hybrid DFT (HSE06) run on monoclinic HfO₂ [P2₁/c, No. 14], Pd_Hf defect, spin state with total moment 1 μB for defect charge -3 and 0 μB for defect charge -4 (remark: it has rearranged away from the named sites) finished: transition level (-3/-4) above E_v = 4.81 eV, transition level (-3/-4) below E_c = 0.91 eV